[GGA-PBEsol] aluminum bismuth oxide AlBiO4 (P3_221): computed band gap = 1.19 eV
[GGA-PBEsol] SnGeTe2, sheet: computed band gap = 0.66 eV
[GLLB-SC] Ga3AlN4 (Cm), +2% biaxial strain in the (001) plane, other dimensions held: computed band gap = 3.19 eV; vs measured: Al0.25Ga0.75N (alloy, amorphous): optical gap = 4.1 eV (film, from transmission cutoff near 300 nm, UV-visible transmission)
[HSE06@PBE] tungsten molybdenum oxide W2MoO9 (Cmmm), +4.5% biaxial strain in the (001) plane: computed band gap = 1.80 eV
[r2SCAN+rVV10] yttrium aluminum oxide YAlO3 (R-3c): computed band gap = 5.71 eV
[HSE06@PBE] rhombohedral In2O3: computed band gap = 2.44 eV; vs measured: optical gap = 3.7 eV (corundum (α))
[GGA-PBEsol] intermetallic Zr6CoAl2 (P-62m), +3% uniaxial strain along [11-20]: computed band gap = 0.00 eV
[LDA] NbSnS2Se2 (P-6m2), at 6 GPa: computed band gap = 0.00 eV
[r2SCAN+rVV10] W2NbMoGe2Si6 (Pm), +2% biaxial strain in the (001) plane: computed band gap = 0.00 eV
[GGA-PBEsol] magnesium indium aluminum oxide Mg2InAl3O8 (R-3m): computed band gap = 3.47 eV
[mBJ] zincblende AlN, at 3 GPa: computed band gap = 4.81 eV; vs measured: AlN (zinc blende, F-43m) at ambient pressure: band gap = 5.34 eV (indirect)
[SCAN] intermetallic PtNiCuAl (P4mm): computed band gap = 0.00 eV